DFT results

C5 Hf2 Si3 (#8), vanadium replacing Hf (site 1 of 2), on 1 of 6 sublattice sites by DFT-PBE (remark: doubtful: it relaxed to a cell whose proportions differ from the given one's by over 8%) → substitution energy E_sub 0.48 eV
Ga2 In5 Sb7 (#160) by DFT-PBEsol (remark: doubtful) → density of states N(E) averaged over approximately EF ± 0.4 eV 0.053 states/eV per atom
diamond cubic Si (Fd-3m), neutral Si vacancy, 32-atom cell by DFT-PBE → average outward displacement of the defect's nearest neighbors -0.105 angstrom, largest displacement of a host atom 0.105 angstrom
Br2 Cd1 Cl4 Cs2 Pb1 (#123) by PET-OMat-S (machine-learned potential) → elastic stiffness coefficient c44 5.73 GPa, maximum phonon frequency at Γ (simulation cell) 249.4 cm^-1
Ag6 Au1 (#148) by DFT-PBEsol → heat of formation -0.03 eV/atom
rhombohedral bismuth(III) iodide, sheet, 4-layer stack by PBEsol+D3(BJ) → conduction band minimum below the vacuum level 3.81 eV
Co6Pd (C2/m), (100) surface, 8.4 Å film by vdW-DF-C09 → magnetic moment 1.53 μ_B/atom
CdInGaSe4 (I-4), Pb substituting for Ga, 1 in 5 by PET-OMat-S (machine-learned potential) → substitution energy E_sub 1.40 eV
Al3 B1 P4 (#215) by DFT-PBE → maximum phonon frequency at Γ (simulation cell) 563.0 cm^-1, formation energy referenced to the F-43m phases of BP and AlP 161.3 meV/atom
Al2 Ga1 In1 O6 (#146) by DFT-PBEsol → volume per atom 9.7 Å^3/atom
As2 Ga1 In3 Sb2 (#6) by PBE+D3(BJ) → density of states N(E) averaged over approximately EF ± 0.4 eV 0.406 states/eV per atom
nickel(II) metaphosphate (NiP2O6) (#162), (11-20) surface, 6.7 Å thin film by DFT-PBEsol (remark: not the ground state) → valence band maximum below the vacuum level 6.96 eV
O1 Se1 Zr1(001) surface (#198), 11.6 Å thin film by HSE03 → conduction band minimum below the vacuum level 2.74 eV
In5AlSb6 (Pmm2), neutral In-on-Sb antisite (site 3 of 4), 24-atom cell, from the pure elements by MACE-MPA-0 (machine-learned potential) → energy of formation 0.88 eV
TaWS4 (P-3m1) by PBE+D3(BJ) → lattice parameter a 3.228 angstrom, unit cell dimension c 24.10 angstrom
MoSiC2 (P63mc), N substituting for C (next to 1 Mo and 3 Si), 6.25% N by DFT-PBE → density of states N(E) averaged over approximately EF ± 0.4 eV 0.500 states/eV per atom
As1 Ba1 Bi1 Pd2 (#99) by DFT-r2SCAN → density of states N(E) averaged over approximately EF ± 0.4 eV 0.538 states/eV per atom, formation energy referenced to the P4/mmm phases of BaPd2As2 and BaPd2Bi2 -3.319 meV/atom
Au1 In4 (#68) by DFT-PBE → density of states N(E) averaged over approximately EF ± 0.2 eV 0.402 states/eV per atom
ZrSc2N3 (Immm) by DFT-PBE → density of states N(E) averaged over approximately EF ± 0.4 eV 0.184 states/eV per atom
La1 O8 P2 Y1 (#119) by DFT-PBEsol (remark: doubtful) → orientationally averaged effective hole mass (harmonic average) 3.360 m₀
Ba1 Ni1 O6 Sr1 W1 (#216), Rb_Ba, on 1 of 4 sublattice sites by DFT-PBEsol → lattice parameter a 7.898 angstrom, mean distance between the dopant and its 12 nearest neighbours 2.828 angstrom, change in average atomic volume -1.214 %
In1 Ni1 Th1(10-10) surface (#189), 18.8 Å thin film by DFT-PBEsol → density of states N(E) averaged over approximately EF ± 0.2 eV 0.663 states/eV per atom
magnesium monoxide (MgO), (110) surface, 9.0 Å thin film by DFT-PBE → mean nearest-neighbour distance 2.048 angstrom, height difference between the highest and lowest nuclei in the film 7.428 angstrom, minimum interatomic distance 2.017 angstrom
NiSi2 (Fm-3m) by DFT (LDA) → density of states N(E) averaged over approximately EF ± 0.2 eV 0.293 states/eV per atom, mean Fermi velocity ⟨vF⟩ 6.700 10⁵ m/s
Ge1 O8 Si1 Sn2 (#47) by DFT-r2SCAN → lattice parameter a 3.001 angstrom, b lattice parameter 6.450 angstrom, unit cell dimension c 6.475 angstrom, D_calc 6.177 g/cc, mean nearest-neighbour distance 1.912 angstrom, Si–neighbour distance averaged over the 6 closest atoms 1.896 angstrom
Mo1 Se1 Te1 (#187), As_Se, 25% As-doped, under -0.75% (0001) epitaxial strain by rev-vdW-DF2 → lattice parameter a 3.358 angstrom, unit cell dimension c 13.46 angstrom, mean distance between the dopant and its 3 nearest neighbours 2.565 angstrom, change in average atomic volume -1.415 %
Ca1 Mn1 Zn2 (#129) by MACE-MPA-0 (machine-learned potential) (remark: doubtful: it relaxed to a cell whose proportions differ from the given one's by over 8%) → frequency of the lowest Γ-point optical mode (negative values denote imaginary frequencies) 54.85 cm^-1
C4 Si3 Ta1 (#156), vanadium replacing Ta, on 1 of 4 sublattice sites by DFT-PBE → substitution energy E_sub -0.26 eV
TiV3O8 (Cmmm), neutral Ti-on-V antisite (site 1 of 2), 24-atom cell by DFT-PBEsol → average outward displacement of the defect's nearest neighbors 0.031 angstrom, largest displacement of a host atom 0.075 angstrom
lithium metaborate (LiBO2) (#122), (110) surface, 6.0 Å thin film by PW91 → conduction band minimum below the vacuum level 1.17 eV
GaAlN2 (P3m1), (11-20) surface, 7.9 Å film by PET-MAD-S 1.6 (machine-learned potential) → surface energy per unit area 2.19 J m⁻²
C15 YIr2 (Fd-3m), neutral Y vacancy, 24-atom cell by DFT-PBE → density of states N(E) averaged over approximately EF ± 0.4 eV 0.750 states/eV per atom